- Y18Cu6SnSi5S42 (#146): r²SCANh volume 20.3 Å³/atom